First-principles data

compound & system & method & remark & segregation energy from the film's middle (negative if favorable) [eV per Hf] \\
\hline
vacuum-separated ZrO$_2$ (001) slab containing 6 cation layers and constructed from the monoclinic structure (space group P21/c) & 2×1 lateral cell (54 Å²), no adsorbates, 1 substitutional Hf at Zr sites, dopants in cation layer 1 from the surface & r2SCAN on r2SCAN+rVV10 geometries & the same calculation in r2SCAN+rVV10 missed its lab check & 0.058 \\
unsupported ultrathin film of rutile-phase TiO$_2$ (P42/mnm) consisting of 6 cation planes parallel to (110) & 2×1, bare, 1 Hf for Ti per cell (38 Å²), dopants in the cation layer just beneath the outermost one & PBEsol on r2SCAN+rVV10 geometries & the same calculation in r2SCAN+rVV10 missed its lab check & -0.036 \\
unsupported 6-cation-layer slab model of the (111) surface of cubic fluorite CeO$_2$ (Fm-3m) & 1×2, bare, 1 Hf for Ce per cell (102 Å²), dopants in the cation layer just beneath the outermost one & r2SCAN+rVV10 & this method missed its lab check & -0.036 \\